First-principles data

crystal  space group  system  theory  remark  result
InCu₄Ca  No. 216  geometry optimized at the r²SCAN level  r²SCAN  -  Sharvin conductance per unit area through the (001) plane 0.601 ×10¹⁵ S/m²; Sharvin conductance per unit area through the (110) plane 0.653 ×10¹⁵ S/m²; Sharvin conductance per unit area through the (111) plane 0.647 ×10¹⁵ S/m²
OsY₃  No. 62  r2SCAN-optimized geometry with lattice parameters c < a < b  LAK  -  Sharvin conductance per unit area through the (001) plane 0.242 ×10¹⁵ S/m²; Sharvin conductance per unit area through the (100) plane 0.206 ×10¹⁵ S/m²; Sharvin conductance per unit area through the (010) plane 0.231 ×10¹⁵ S/m²; Sharvin conductance per unit area through the (110) plane 0.218 ×10¹⁵ S/m²; Sharvin conductance per unit area through the (101) plane 0.230 ×10¹⁵ S/m²; Sharvin conductance per unit area through the (011) plane 0.235 ×10¹⁵ S/m²
AgCa  No. 63  -  HSE06  not checked against measurements  Sharvin conductance per unit area through the (111) plane 0.572 ×10¹⁵ S/m²; direction-averaged specific Sharvin conductance 0.550 ×10¹⁵ S/m²
platinum(II,IV) oxide  No. 223  geometry optimized at the r²SCAN level  GGA-PBEsol  -  Sharvin conductance per unit area through the (001) plane 0.400 ×10¹⁵ S/m²; Sharvin conductance per unit area through the (110) plane 0.444 ×10¹⁵ S/m²; Sharvin conductance per unit area through the (111) plane 0.477 ×10¹⁵ S/m²
NiTaGe  No. 62  r2SCAN-optimized geometry with lattice parameters b < a < c  r2SCAN + spin-orbit coupling  -  Sharvin conductance per unit area through the (001) plane 0.321 ×10¹⁵ S/m²; Sharvin conductance per unit area through the (100) plane 0.469 ×10¹⁵ S/m²; Sharvin conductance per unit area through the (010) plane 0.349 ×10¹⁵ S/m²; Sharvin conductance per unit area through the (110) plane 0.357 ×10¹⁵ S/m²; Sharvin conductance per unit area through the (101) plane 0.421 ×10¹⁵ S/m²; Sharvin conductance per unit area through the (011) plane 0.345 ×10¹⁵ S/m²
Pt₂MoSi₃  No. 26  r2SCAN cell and atomic positions, with b > c > a  r2SCAN + spin-orbit coupling  -  Sharvin conductance per unit area through the (111) plane 0.334 ×10¹⁵ S/m²
Cu₄Y₃Ge₄  No. 71  r2SCAN-optimized geometry with lattice parameters a < b < c  r²SCAN  -  Sharvin conductance per unit area through the (111) plane 0.285 ×10¹⁵ S/m²
LaIrP  I41md  r2SCAN structure  LAK  -  Sharvin conductance per unit area through the (001) plane 0.298 ×10¹⁵ S/m²; Sharvin conductance per unit area through the (100) plane 0.363 ×10¹⁵ S/m²; Sharvin conductance per unit area through the (110) plane 0.422 ×10¹⁵ S/m²; Sharvin conductance per unit area through the (101) plane 0.377 ×10¹⁵ S/m²; Sharvin conductance per unit area through the (111) plane 0.426 ×10¹⁵ S/m²
NbZrP  No. 62  r2SCAN-optimized geometry with lattice parameters b < a < c  LAK  -  Sharvin conductance per unit area through the (111) plane 0.353 ×10¹⁵ S/m²
AlBaGeF  No. 129  geometry optimized at the r²SCAN level  r²SCAN  -  Sharvin conductance per unit area through the (001) plane 0.00342 ×10¹⁵ S/m²; Sharvin conductance per unit area through the (100) plane 0.0951 ×10¹⁵ S/m²; Sharvin conductance per unit area through the (110) plane 0.0988 ×10¹⁵ S/m²; Sharvin conductance per unit area through the (101) plane 0.0875 ×10¹⁵ S/m²; Sharvin conductance per unit area through the (111) plane 0.0946 ×10¹⁵ S/m²
NbBe2  Fd-3m  r2SCAN structure  r2SCAN + spin-orbit coupling  -  Sharvin conductance per unit area through the (001) plane 0.386 ×10¹⁵ S/m²; Sharvin conductance per unit area through the (110) plane 0.392 ×10¹⁵ S/m²; Sharvin conductance per unit area through the (111) plane 0.390 ×10¹⁵ S/m²
CoVB₃  No. 63  r2SCAN-optimized geometry with lattice parameters c < a < b  GGA-PBEsol  -  Sharvin conductance per unit area through the (111) plane 0.609 ×10¹⁵ S/m²
HgHf₂  No. 139  geometry optimized at the r²SCAN level  r²SCAN  the lattice has imaginary phonons at 295 K in one or more functionals  Sharvin conductance per unit area through the (001) plane 0.406 ×10¹⁵ S/m²; Sharvin conductance per unit area through the (100) plane 0.557 ×10¹⁵ S/m²; Sharvin conductance per unit area through the (110) plane 0.599 ×10¹⁵ S/m²; Sharvin conductance per unit area through the (101) plane 0.547 ×10¹⁵ S/m²; Sharvin conductance per unit area through the (111) plane 0.591 ×10¹⁵ S/m²
PdLaAs  No. 194  geometry optimized at the r²SCAN level  HSE06  its Fermi surface is small, so slight doping could change this greatly  Sharvin conductance per unit area through the (0001) plane 0.0192 ×10¹⁵ S/m²; Sharvin conductance per unit area through the (101̄0) plane 0.0498 ×10¹⁵ S/m²; Sharvin conductance per unit area through the (112̄0) plane 0.0496 ×10¹⁵ S/m²; Sharvin conductance per unit area through the (101̄1) plane 0.0462 ×10¹⁵ S/m²
C15 TaV2  Fd-3m  r2SCAN structure  r²SCAN  -  Sharvin conductance per unit area through the (001) plane 0.774 ×10¹⁵ S/m²; Sharvin conductance per unit area through the (110) plane 0.796 ×10¹⁵ S/m²; Sharvin conductance per unit area through the (111) plane 0.789 ×10¹⁵ S/m²
CsCl-type ZnLa  -  geometry optimized at the r²SCAN level  r²SCAN  the lattice has imaginary phonons at 295 K in one or more functionals  Sharvin conductance per unit area through the (001) plane 0.575 ×10¹⁵ S/m²; Sharvin conductance per unit area through the (110) plane 0.632 ×10¹⁵ S/m²; Sharvin conductance per unit area through the (111) plane 0.648 ×10¹⁵ S/m²
PtBa  No. 194  geometry optimized at the r²SCAN level  r²SCAN  -  Sharvin conductance per unit area through the (0001) plane 0.143 ×10¹⁵ S/m²; Sharvin conductance per unit area through the (101̄0) plane 0.143 ×10¹⁵ S/m²; Sharvin conductance per unit area through the (112̄0) plane 0.143 ×10¹⁵ S/m²; Sharvin conductance per unit area through the (101̄1) plane 0.155 ×10¹⁵ S/m²
MoNi3  Pmmn  with the a axis shorter than b  RPBE  not checked against measurements  Sharvin conductance per unit area through the (111) plane 0.671 ×10¹⁵ S/m²; direction-averaged specific Sharvin conductance 0.706 ×10¹⁵ S/m²
IrCuB  Fdd2  r2SCAN structure, axes c < a < b  LAK  -  Sharvin conductance per unit area through the (001) plane 0.202 ×10¹⁵ S/m²; Sharvin conductance per unit area through the (100) plane 0.155 ×10¹⁵ S/m²; Sharvin conductance per unit area through the (010) plane 0.176 ×10¹⁵ S/m²; Sharvin conductance per unit area through the (110) plane 0.175 ×10¹⁵ S/m²; Sharvin conductance per unit area through the (101) plane 0.193 ×10¹⁵ S/m²; Sharvin conductance per unit area through the (011) plane 0.200 ×10¹⁵ S/m²
CoSb2  Pnnm  r2SCAN structure, axes c < a < b  r²SCAN  -  Sharvin conductance per unit area through the (001) plane 0.442 ×10¹⁵ S/m²; Sharvin conductance per unit area through the (100) plane 0.190 ×10¹⁵ S/m²; Sharvin conductance per unit area through the (010) plane 0.194 ×10¹⁵ S/m²; Sharvin conductance per unit area through the (110) plane 0.194 ×10¹⁵ S/m²; Sharvin conductance per unit area through the (101) plane 0.393 ×10¹⁵ S/m²; Sharvin conductance per unit area through the (011) plane 0.396 ×10¹⁵ S/m²
stage-1 LiC₆  -  geometry optimized at the r²SCAN level  LAK  -  Sharvin conductance per unit area through the (0001) plane 0.311 ×10¹⁵ S/m²; Sharvin conductance per unit area through the (101̄0) plane 0.710 ×10¹⁵ S/m²; Sharvin conductance per unit area through the (112̄0) plane 0.701 ×10¹⁵ S/m²; Sharvin conductance per unit area through the (101̄1) plane 0.541 ×10¹⁵ S/m²
titanium silicon carbide  No. 194  geometry optimized at the r²SCAN level  GGA-PBEsol  -  Sharvin conductance per unit area through the (0001) plane 0.450 ×10¹⁵ S/m²; Sharvin conductance per unit area through the (101̄0) plane 0.458 ×10¹⁵ S/m²; Sharvin conductance per unit area through the (112̄0) plane 0.459 ×10¹⁵ S/m²; Sharvin conductance per unit area through the (101̄1) plane 0.467 ×10¹⁵ S/m²
ZrSi2-type LuGe₂  -  r2SCAN-optimized geometry with lattice parameters c < a < b  GGA-PBEsol  -  Sharvin conductance per unit area through the (001) plane 0.716 ×10¹⁵ S/m²; Sharvin conductance per unit area through the (100) plane 0.611 ×10¹⁵ S/m²; Sharvin conductance per unit area through the (010) plane 0.394 ×10¹⁵ S/m²; Sharvin conductance per unit area through the (110) plane 0.604 ×10¹⁵ S/m²; Sharvin conductance per unit area through the (101) plane 0.641 ×10¹⁵ S/m²; Sharvin conductance per unit area through the (011) plane 0.705 ×10¹⁵ S/m²
Ru₂YP₂  No. 139  geometry optimized at the r²SCAN level  HSE06  -  Sharvin conductance per unit area through the (001) plane 0.541 ×10¹⁵ S/m²; Sharvin conductance per unit area through the (100) plane 0.382 ×10¹⁵ S/m²; Sharvin conductance per unit area through the (110) plane 0.358 ×10¹⁵ S/m²; Sharvin conductance per unit area through the (101) plane 0.415 ×10¹⁵ S/m²; Sharvin conductance per unit area through the (111) plane 0.385 ×10¹⁵ S/m²
Co2Si-type dinickel germanide  -  r2SCAN-optimized geometry with lattice parameters b < a < c  HSE06  -  Sharvin conductance per unit area through the (001) plane 0.542 ×10¹⁵ S/m²; Sharvin conductance per unit area through the (100) plane 0.629 ×10¹⁵ S/m²; Sharvin conductance per unit area through the (010) plane 0.590 ×10¹⁵ S/m²; Sharvin conductance per unit area through the (110) plane 0.625 ×10¹⁵ S/m²; Sharvin conductance per unit area through the (101) plane 0.625 ×10¹⁵ S/m²; Sharvin conductance per unit area through the (011) plane 0.582 ×10¹⁵ S/m²
IrV₂B₂  No. 58  r2SCAN-optimized geometry with lattice parameters c < a < b  HSE06  -  Sharvin conductance per unit area through the (111) plane 0.595 ×10¹⁵ S/m²
alpha-Pt₃Nb  -  r2SCAN cell and atomic positions, with b > c > a  HSE06  -  Sharvin conductance per unit area through the (111) plane 0.469 ×10¹⁵ S/m²
zirconium ruthenium phosphide  No. 62  r2SCAN-optimized geometry with lattice parameters b < a < c  r²SCAN  -  Sharvin conductance per unit area through the (111) plane 0.424 ×10¹⁵ S/m²
PdZr₂Sb₃  No. 115  geometry optimized at the r²SCAN level  LAK  -  Sharvin conductance per unit area through the (001) plane 0.149 ×10¹⁵ S/m²; Sharvin conductance per unit area through the (100) plane 0.475 ×10¹⁵ S/m²; Sharvin conductance per unit area through the (110) plane 0.411 ×10¹⁵ S/m²; Sharvin conductance per unit area through the (101) plane 0.437 ×10¹⁵ S/m²; Sharvin conductance per unit area through the (111) plane 0.396 ×10¹⁵ S/m²
Heusler ScNi2Sn  Fm-3m  r2SCAN structure  r²SCAN  -  Sharvin conductance per unit area through the (001) plane 0.525 ×10¹⁵ S/m²; Sharvin conductance per unit area through the (110) plane 0.584 ×10¹⁵ S/m²; Sharvin conductance per unit area through the (111) plane 0.612 ×10¹⁵ S/m²
Al₃Ni₂La₅  No. 63  crystal structure from r²SCAN, cell edges b, c, a in order of increasing length  LAK  -  Sharvin conductance per unit area through the (001) plane 0.291 ×10¹⁵ S/m²; Sharvin conductance per unit area through the (100) plane 0.244 ×10¹⁵ S/m²; Sharvin conductance per unit area through the (010) plane 0.232 ×10¹⁵ S/m²; Sharvin conductance per unit area through the (110) plane 0.239 ×10¹⁵ S/m²; Sharvin conductance per unit area through the (101) plane 0.286 ×10¹⁵ S/m²; Sharvin conductance per unit area through the (011) plane 0.249 ×10¹⁵ S/m²
AuCa  No. 63  r2SCAN cell and atomic positions, with b > c > a  GGA-PBEsol  -  Sharvin conductance per unit area through the (111) plane 0.563 ×10¹⁵ S/m²